Simulation summary

| formula | space group | system | theory | remark | result | measured |
|---|---|---|---|---|---|---|
| CaCuHP | P63mc, no. 186 | - | MS0 | - | density of states within about 0.2 eV of the Fermi level 0.382 states/eV per atom | - |
| Al3Co3Nb2 | P4mm, no. 99 | - | MACE-MPA-0 (machine-learned potential) | - | elastic constant C44 100.7 GPa; Poisson's ratio (Hill average) 0.294; longitudinal speed of sound in a polycrystal 6.220 km/s; transverse speed of sound in a polycrystal 3.360 km/s; elastic Debye temperature 464.8 K | - |
| Sc2VAsO8 | Amm2 | +2.25% biaxial strain in the (001) plane, other dimensions held | HSE06 | - | computed band gap 4.93 eV | - |
| O2Si | P-3m1, no. 164 | - | optB88-vdW | - | shear modulus (Hill average) 56.82 GPa; Young's modulus (Hill average) 144.2 GPa; elastic constant C11 506.4 GPa; elastic constant C12 117.2 GPa; elastic constant C13 17.45 GPa | O2Si (amorphous): Young's modulus = 70 GPa (293 K); O2Si (amorphous, glass): shear modulus = 31 GPa |
| S3Sc4 | Cmmm, no. 65 | - | r2SCAN | - | longest distance from S to its first shell of neighbours 2.575 Å | - |
| Au3CsRb2Sb2 | R-3m, no. 166 | cell parameters taken from CsK2Au3Sb2 | PBEsol+D3 | - | computed band gap 0.65 eV | - |
| Cu2LuO2ScSe2 | P4mm, no. 99 | -4.5% uniaxial deformation along [110], cell otherwise fixed | r2SCAN | - | hole mass (harmonic mean over directions) 0.583 m_e; median energy of the optical transitions 5.706 eV; energy relative to the unstrained cell 20.90 meV/atom; uniaxial stress, positive in tension -9.993 GPa | - |
| CoFe4Pb2 | R-3m, no. 166 | - | MACE-MPA-0 (machine-learned potential) | - | lowest optical phonon at the zone centre (negative if imaginary) 51.02 cm⁻¹ | - |
| Au2S4SiSr | I222, no. 23 | - | PET-MAD-S 1.6 (machine-learned potential) | - | bulk modulus 31 GPa | - |
| As2GeTe4 | R-3m, no. 166 | -0.5% (0001) biaxial strain | HSE06 | - | computed band gap 0.49 eV | - |
| PTa | I41md, no. 109 | +3% (100) biaxial strain | rMGGAC | - | reflectance at 589 nm 45.90 %; refractive index at 589 nm 3.731; extinction coefficient at 589 nm 2.282; refractive index at 193 nm 2.371; extinction coefficient at 193 nm 2.347 | - |
| Ag4Au2Mn2Pd3 | C2/m, no. 12 | spins antiparallel between neighbouring (001) planes | SCAN+rVV10 | doubtful: it includes the strain energy of another functional's geometry | energy relative to the ferromagnetic start 19.39 meV per Mn atom | - |
| IrSF | P3m1 | - | PET-MAD-S 1.6+D3(BJ) (machine-learned potential) | - | shear modulus (Hill average) 28.89 GPa; Young's modulus (Hill average) 73.23 GPa; elastic constant C11 165.2 GPa; elastic constant C12 56.66 GPa; elastic constant C13 25.50 GPa; elastic constant C33 42.41 GPa | - |
| YLuO3 | R-3c | - | PBEsol | - | hole mass (harmonic mean over directions) 0.859 m_e | - |
| O16SeSr2TeV4 | C2/m, no. 12 | under uniaxial strain of +1% in the [100] direction | HSE06 | - | computed smallest direct gap 2.547 eV | - |
| CuGaSi2O6 | R3 | -2% biaxial strain in the (0001) plane | LDA | doubtful | hole mass (harmonic mean over directions) 4.811 m_e | - |